Calculated properties

With RPBE, we obtain for cubic niobium metal in Im-3m (fully relaxed (123)[11-1] shear deformation) a shear stress (true) at 1.4% applied shear strain of 0.47 GPa, a shear stress (true) at 3.5% applied shear strain of 1.07 GPa, a shear stress (true) at 7% applied shear strain of 2.09 GPa, a shear stress (true) at 10.5% applied shear strain of 3.45 GPa, a shear stress (true) at 14% applied shear strain of 5.02 GPa and a shear stress (true) at 17.5% applied shear strain of 6.56 GPa. Calculations on the reaction Al(CH3)3(g) + NH2* → NH(Al(CH3)2)* + CH4(g) (exchange with a surface group; the two bonds swap partners) at a surface Ga atom on H-precovered GaN(0001), reaction site excepted (θ_H = 0.75 ML, neighbouring Ga site occupied by H, cell area 1.05 nm²) with rev-vdW-DF2//r2SCAN+rVV10 (remark: not checked against measurements; other bonds change too; the surface rearranged as it relaxed) yield a ΔE_rxn from the separated reactants to the separated products of -1.62 eV, an energy of the adsorbed products relative to the separated reactants, before desorption of -1.72 eV and a ΔE_des of the gaseous product of 0.11 eV. Calculations on a neutral Na atom interacting with a neutral Ir atom in vacuum (state: lowest found, energy reference: free atoms) with scalar-relativistic ωB97M-V (remark: not checked against measurements) yield an interatomic potential at 0.6 Å of 682.7 eV, an interatomic potential at 0.7 Å of 398.6 eV and an interatomic potential at 0.8 Å of 244.5 eV. Calculations on an O vacancy holding one H in amorphous Ga-Zn oxide (Ga:Zn = 1:2) (charge -1, with H bonded to Ga at 1.54 Å, and 2.77 Å from the nearest O) with r2SCAN (remark: a learned potential made the glass; this method's wavenumbers just missed their lab check) yield a harmonic ν_max of H of 1961 1/cm and a Bader atomic charge of H of -0.39 e. With optB86b-vdW, we obtain for a parallel bilayer of MoSe2 in AbA BcB stacking (at +1% biaxial strain, sites lettered from the bottom, anions in capitals) (remark: not checked against measurements) a potential step ΔV (upper minus lower vacuum) of -56.2 mV, an interlayer shear mode (SM) frequency for rigid layers of 17.8 1/cm, an interlayer breathing mode frequency in the rigid-layer approximation of 29.4 1/cm, an energy spacing between the highest and second-highest valence bands at K of 61 meV and a V_top − V_bottom (mean electrostatic potential at each layer's atoms) of -53.6 mV. With r2SCAN, we obtain for cubic indium(III) phosphide in F-43m (under equibiaxial tensile strain in the (111) plane, relaxed along the normal) (remark: not checked against measurements) an ideal biaxial strength (first maximum of the true stress) of 12.1 GPa, a biaxial ε_eng at σ_peak of 20 % and an ideal biaxial strength normalised to the biaxial modulus (σ_max/M) of 0.083. With r2SCAN+rVV10, we obtain for the reaction Mg(NMe2)* + Cl* + HNMe2(g) → Mg(NMe2)2* + HCl(g) at a top Mg atom (originally bonded to 5 Cl) on (10-14) surface of MgCl2 (simulation cell with a 1.56 nm² cross-section parallel to the surface) (remark: not checked against measurements) a reaction energy for uptake of the ligand of 1.33 eV. With PBE0-D3(BJ)//ωB97X-D3(BJ), we obtain for the gas-phase dissociative ionization e⁻ + Ta(NMe2)2 → Ta(NMe2)⁺ + NMe2 + 2 e⁻ (remark: not checked against measurements; a ground state's spin is unsure) a minimum energy thermochemically required for the reaction at 0 K of 10.18 eV. With transition-state theory on r2SCAN+rVV10, we obtain for MoCl5 adsorbed on a full inhibitor layer of benzenethiol (bound by PhSH + OH* → C6H5S* + H2O; 2.7 per nm²), less one molecule per cell, on amorphous Al2O3 with 7.2 OH per nm² (1.11 nm² cell) (remark: not checked against measurements; one patch of a glass that a learned potential made; the slab has a lower form; with estimated vibrations) an Arrhenius activation energy of molecular desorption at 400 °C of 1.59 eV, a base-10 logarithm of the Arrhenius A factor for non-dissociative desorption in s⁻¹ at 400 °C of 19.4, a common logarithm of k_des in s⁻¹ for the molecularly adsorbed species leaving intact at 250 °C of 4.1, a common logarithm of k_des in s⁻¹ for the molecularly adsorbed species leaving intact at 400 °C of 7.5 and a common logarithm of k_des in s⁻¹ for the molecularly adsorbed species leaving intact at 550 °C of 9.7. With transition-state theory on HSE06-D3(BJ)//r2SCAN+rVV10, we obtain for the reaction O-H* + GeH4 → O-GeH3* + H2 on dehydrated a-SiO2 (1.4 free OH nm⁻², strained and exposed Si) (1.45 nm² surface unit cell, gas-phase pressure of 10 Pa) (remark: r2SCAN+rVV10 missed its lab check on sticking probabilities; one patch of a glass that a learned potential made; the slab has a lower form; with estimated vibrations) a log10(k/s⁻¹) from the adsorbed state at 250 °C of -7.6. With r2SCAN+rVV10, we obtain for the reaction P-O + H2 → P-H + H-O of one molecule with one P-O bond in phosphosilicate glass (PSG) with P:Si = 1:8 (Si32P4O74 model) (at one 1.55 Å bond picked for a low transition state, with the attacked P bonded to 4 O, and the leaving O to 1 P and 1 Si at an angle of 147° to the bond, with the molecule beside it, before it reacts) (remark: the glass is a bond-switching model) a net Bader charge of the phosphorus atom under attack of 3.77 e, a q_Bader(leaving O) of -1.60 e, a net atomic charge of the molecule's attacking H from Bader analysis of -0.06 e and a transferred-H Bader charge of 0.06 e. Calculations on the reaction C2H2* → CHC* + H* on Al/Ni-terminated NiAl(110) precovered with 3.2 I per nm² (0.94 nm² cell) with optB88-vdW//rev-vdW-DF2 (remark: the same calculation in rev-vdW-DF2 missed its lab check on clean surfaces' barriers; the barrier may be too high, as the path starts above the reactants' lowest state; any barrier to entering the layer is left out) yield an E_TS − E(gas-phase reactant) of -0.63 eV.